First-principles data

At the HSE06@PBE level, InGa3Te4 in P3m1 (+0.5% uniaxial strain along [1-100]) shows a theoretical band-gap energy of 0.61 eV.

According to PBE, Hf2CSi in R-3m has a lattice constant a of 3.296 Å, a unit cell dimension c of 19.93 Å, a density of 10.55 g/cm3, an average nearest-neighbour interatomic distance of 2.414 Å, a shortest Si nearest-neighbour distance of 2.802 Å and a d_max from Si to its first coordination shell of 2.802 Å.

According to rev-vdW-DF2, Mn2PBr in P3m1 (on the lattice of Mn2PI) (remark: doubtful) has an electronic density of states near the Fermi level (within about 0.2 eV) of 0.421 states/eV per atom and a spin polarization near EF of -39.11 %.

According to LAK, NbWSe₄ in No. 187 has an electronic density of states near the Fermi level (within about 0.2 eV) of 0.460 states/eV per atom.